Calculated properties

Calculations on intermetallic Ca<sub>2</sub>YAu [No. 99] with r²SCAN yield a bare conduction-electron plasma energy E<sub>p</sub> of 3.26 eV, a lowest bare plasma energy over all polarisations of 3.05 eV, a lowest volume plasmon energy E<sub>p</sub> of 10.46 eV, a plasmonic FOM (−Re ε/Im ε) at 633 nm of 1.2, a solar energy absorption of an opaque layer of 36 % and a visible light transmission (VLT) through a 10 nm film of 51 %.

Calculations on Ba4Bi3SbO12 [C2/m] with HSE06 yield a calculated VBM–CBM gap of 1.4 eV.

With r²SCAN, we obtain for intermetallic Ca<sub>2</sub>Ni<sub>4</sub>GaSn<sub>3</sub> [No. 115] a reflectance at a wavelength of 450 nm of 42 %, a reflectance at a wavelength of 550 nm of 56 %, a reflectance at a wavelength of 633 nm of 64 % and a reflectance at a wavelength of 650 nm of 65 %.

Calculations on intermetallic Sr<sub>2</sub>LaAu<sub>2</sub> [No. 127] with r²SCAN yield an absorption cross section per particle volume (C<sub>abs</sub>/V) for a small sphere immersed in water, 400 to 700 nm of 40 μm²/μm³ and an absorption cross section per particle volume (C<sub>abs</sub>/V) for a small sphere immersed in water, 700 to 1350 nm of 6.4 μm²/μm³.

Calculations on intermetallic Mg<sub>4</sub>Pd<sub>15</sub>Bi [No. 123] with r²SCAN (remark: metallic, and in good metals electrons carry most of the heat) yield a B/G ratio of 3.48, a speed of sound (longitudinal) of 4.43 km/s, a sound velocity v<sub>T</sub> (shear mode) of 2.02 km/s, an average acoustic velocity of 2.28 km/s, a Debye characteristic temperature of 271 K and a minimum lattice thermal conductivity of 0.75 W/m-K.

Calculations on C<sub>10</sub>H<sub>10</sub>Cl<sub>2</sub>CuN<sub>2</sub> [No. 14] with r²SCAN+rVV10 yield an average electron effective mass of 26.00 m_e.

Calculations on AgAuIn<sub>3</sub>PtY<sub>3</sub> [No. 174] with r²SCAN yield a density of states at the Fermi level with spin-orbit coupling of 0.36 per eV per atom.

Calculations on BaLa2YRu [P4/mmm] with r²SCAN yield a reflectance dip wavelength of 670 nm and a reflectivity at the dip wavelength of 48 %.

Calculations on C<sub>10</sub>H<sub>8</sub>Br<sub>2</sub>N<sub>2</sub>Pb [No. 15] with r²SCAN+rVV10 shifted to the HSE06 gap yield a refractive index at 37° from [001] at a wavelength of 589 nm of 1.82, a n (E ∥ b, λ = 589 nm) of 1.98 and an index of refraction at 50° to the a-axis for a wavelength of 589 nm of 2.20.

Calculations on FePd5Cu4 [P4/mmm] with r²SCAN yield a second-order elastic constant C<sub>11</sub> of 193 GPa, a second-order elastic constant C<sub>12</sub> of 170 GPa, a second-order elastic constant C<sub>13</sub> of 161 GPa, a second-order elastic constant C<sub>33</sub> of 208 GPa, a second-order elastic constant C<sub>44</sub> of 101 GPa and a second-order elastic constant C<sub>66</sub> of 106 GPa.

Calculations on NASICON-type CdO<sub>24</sub>P<sub>6</sub>Zr<sub>4</sub> with r²SCAN yield a heat of formation of -2.9 eV atom⁻¹.

With r²SCAN, we obtain for intermetallic Fe<sub>5</sub>Co<sub>3</sub> [No. 123] a magnetic moment of 2.5 μB per atom.

Calculations on La8CSe4S3 [R-3m] with r²SCAN+rVV10 yield an average La Bader charge of 1.57 e, an average C Bader charge of -2.16 e, an average Se Bader charge of -1.44 e and an average S Bader charge of -1.57 e.

With r²SCAN, we obtain for intermetallic Sr<sub>2</sub>In<sub>7</sub> [No. 164] a V/N of 28 Å^3/atom.

Calculations on Tl3CuMn2Cl8 [P-3m1] with HSE06 yield a calculated smallest direct gap of 3.58 eV and a calculated band gap including spin-orbit coupling of 3.15 eV.

Calculations on Ca2Zn16Al [R3m] with r²SCAN yield a reflectance dip wavelength of 670 nm and a reflectivity at the dip wavelength of 65 %.

With r²SCAN, we obtain for lanthanum iridium phosphide (La<sub>2</sub>Ir<sub>5</sub>P<sub>2</sub>) [No. 123] a density of states at the Fermi level with spin-orbit coupling of 0.31 per eV per atom and an atomization energy per atom with SOC of 5.96 eV atom⁻¹.

With r²SCAN+rVV10, we obtain for potassium plutonium chloride (K<sub>2</sub>PuCl<sub>5</sub>) [No. 62] an E above hull of 0.0 meV/atom, a cohesive energy of the solid of 3.97 eV atom⁻¹, a density of 3.87 g/cm³ and a formation energy per atom including spin-orbit coupling of -2.445 eV atom⁻¹.

With r²SCAN+rVV10, we obtain for HgC3NH4Cl2 [P-1] a shortest H–C bond length of 1.09 angstrom, a shortest N–C bond length of 1.33 angstrom and a shortest Hg–Cl bond length of 2.38 angstrom.

With r²SCAN shifted to the HSE06 gap, we obtain for LiP4N7 [C2/c] an index of refraction at 10° to the a-axis for a wavelength of 589 nm of 1.99, a refractive index at 589 nm for light polarized nearly perpendicular to the ab plane of 2.04 and a n (E ∥ b, λ = 589 nm) of 2.04.

With HSE06, we obtain for CsAg2NbBr8 [P-1] a calculated VBM–CBM gap of 0.8 eV.

Calculations on La3Ir2Si2 [Cmcm] with r²SCAN yield a ρλ along the worst axis of 45.2 ×10⁻¹⁶ Ω m².

Calculations on RbKRuF6 [P312] with r²SCAN yield a Rb 4p electron count per atom (filled states) of 6.0, a centre of gravity of the occupied Rb 4p states with respect to the top of the valence band of -9.94 eV, a K 3p electron count per atom (filled states) of 6.0, a centre of gravity of the occupied K 3p states with respect to the top of the valence band of -12.57 eV, a Ru 4d electron count per atom (filled states) of 5.6 and a centre of gravity of the occupied Ru 4d states with respect to the top of the valence band of -4.11 eV.

With r²SCAN, we obtain for Sc4Cd3Al [P4/mmm] an EFG tensor eigenvalue V<sub>zz</sub> for Al of -0.58 ×10²¹ V/m², a η<sub>Q</sub>(Al) of 0.00, an Al quadrupolar coupling constant C<sub>Q</sub> (absolute value) of 2.04 MHz and an Al NQR frequency ν<sub>NQR</sub> (highest line) of 0.613 MHz.

Calculations on silver platinum oxide (AgPtO<sub>2</sub>) [No. 12] with r²SCAN yield a V/N of 13 Å^3/atom.

Calculations on gold indium tin sulfide (AuInSnS<sub>3</sub>) [No. 63] with r²SCAN yield a G of 24.1 GPa, a Young's modulus of 62.2 GPa, a Poisson's ratio of 0.29, a density of 6.29 g/cm³, a bulk modulus B of 44.8 GPa and a universal anisotropy index A^U of 1.0.

With r²SCAN, we obtain for GeLiS<sub>2</sub> [No. 2] a heat of formation of -0.8 eV atom⁻¹.

Calculations on iron germanide (Fe<sub>6</sub>Ge<sub>5</sub>) [No. 12] with r²SCAN yield a magnetic moment of 1.1 μB per atom.

With r²SCAN, we obtain for Ca3Pt2Sb3 [Cmcm] a Pt 5d electron count per atom (filled states) of 9.3, a DOS-weighted average of E − E<sub>F</sub> over occupied Pt 5d states of -3.44 eV, a Sb 5s electron count per atom (filled states) of 1.7, a DOS-weighted average of E − E<sub>F</sub> over occupied Sb 5s states of -9.91 eV, a Sb 5p electron count per atom (filled states) of 4.1 and a DOS-weighted average of E − E<sub>F</sub> over occupied Sb 5p states of -3.30 eV.

Calculations on A15 BiNb<sub>3</sub> with r²SCAN yield an orbital-resolved DOS at E<sub>F</sub> for Nb 4d (eV⁻¹ per Nb atom) of 0.38, an orbital-resolved DOS at E<sub>F</sub> for Bi 6s (eV⁻¹ per Bi atom) of 0.004 and an orbital-resolved DOS at E<sub>F</sub> for Bi 6p (eV⁻¹ per Bi atom) of 0.017.

Calculations on Al<sub>2</sub>PdRh<sub>2</sub>ZnZr<sub>3</sub> [No. 38] with r²SCAN yield a mean Zr Bader volume of 14.1 Å3, a mean Rh Bader volume of 25.0 Å3, a mean Pd Bader volume of 25.7 Å3, a mean Zn Bader volume of 15.6 Å3 and a mean Al Bader volume of 10.4 Å3.

Calculations on ScWReO8 [P3m1] with r²SCAN+rVV10 shifted to the HSE06 gap yield a long-wavelength refractive index of 1.94, a high-frequency dielectric constant of 3.75, a n(589 nm) of 1.98, a birefringence Δn at long wavelengths of 0.022, a birefringence value (Δn) at λ = 589 nm of 0.023 and an Abbe number of 29.